Computed values

Task: estimate the r²SCAN result for the Au5CuSn6 (11-20) surface [P-31m] (slab thickness = 3.7 Å).
Answer: average distance from each atom to its closest neighbor 2.716 Å, film thickness (nucleus to nucleus) 2.703 Å and shortest nearest-neighbor distance 2.658 Å

Q: What does r²SCAN give for the VSnO2 (11-20) surface [R-3m] (slab thickness = 6.1 Å) (remark: doubtful)?
A: The average distance from each atom to its closest neighbor is 1.970 Å, the film thickness (nucleus to nucleus) is 4.957 Å and the shortest nearest-neighbor distance is 1.767 Å.